{"formula": "P on Si's site with added H near the interface of SiO2 on Si(001)", "case": "2.7 Å into the Si from interface 1", "xc": "r²SCAN", "remark": "one site in one model; includes a wider rearrangement of the stack; not checked against measurements", "defect passivation energy with chemical potentials set by H2 molecules (Fermi energy at Si midgap, negative if exothermic) [eV]": -0.70}
{"formula": "O-deficient site (V_O) with added H close to the a-SiO2/a-InGaZnO4 interface", "case": "3.1 Å into the a-InGaZnO4 from interface 2", "xc": "r²SCAN", "remark": "one site in one model; a lower structure may be missing; the passivant doesn't stay bonded at the defect; an unsure charge correction; its depth differs with its charge; not checked against measurements", "passivation reaction energy referenced to H2 molecules, with the Fermi level at mid-gap of amorphous InGaZnO4 (negative = exothermic) [eV]": -1.30}
{"formula": "O-deficient site (V_O) with added H close to the a-HfO2/a-InGaZnO4 interface", "case": "0.8 Å into the a-InGaZnO4 from interface 1", "xc": "HSE06", "remark": "one site in one model; a nearby site is lower; a lower state of another sort isn't counted; includes a wider rearrangement of the stack; a lower structure may be missing; the passivant doesn't stay bonded at the defect; not checked against measurements", "passivation reaction energy referenced to H2 molecules, with the Fermi level at mid-gap of amorphous InGaZnO4 (negative = exothermic) [eV]": -2.35}